## NiYB4 (I4/mmm, No. 139), neutral Ni vacancy (VNi), 24-atom cell
PBEsol+DMFT results
largest persistent d-electron local moment in the paramagnet: 0.053 μ_B
highest instantaneous on-site magnetic moment of the d electrons: 1.064 μ_B

## Ag2Au7 (10-10) (P-31m, No. 162), 8.6 Å film
GGA-PBEsol results
remark: doubtful
N(E) within ~0.2 eV of EF: 0.231 states/eV per atom